Computed values

We ran HSE06 on an O vacancy with one extra N atom near the interface between (001)-oriented bixbyite In₂O₃ and an amorphous Al₂O₃ overlayer (4.7 Å inside the bixbyite In₂O₃ layer, measured from interface 1) (remark: one site in one model; shallow levels aren't counted) and found that its energetically favored charge state for a Fermi energy at the top of the bixbyite In₂O₃ valence band is 3 e and its net charge of the most stable defect state when E_F coincides with E_C of bixbyite In₂O₃ is -1 e.